neodymium platinum boride (NdPt2B) [P6_222], (10-11) facet, terminated by NdPt over Pt by r2SCAN meta-GGA => vacuum work function 3.29 eV
Cd4TeSe2S [I-42m], Eu on Cd's site, in the growth that favours it most by r2SCAN+rVV10 with HSE06 band edges => defect formation energy at mid-gap 1.28 eV
SrCa5S6 [C2/m], N on S's site, site 8j at 0.24 0.33 0.75 by r2SCAN with HSE06 band edges => unpaired electron number in the q = +2 state 1, unpaired electron number in the q = 0 state 1, unpaired electron number in the q = -1 state 0.00
EuRh2 intermetallic [Fd-3m], (100) facet, terminated by a half-occupied layer of Eu over 2 Rh by r2SCAN meta-GGA => surface energy 1.65 J/m2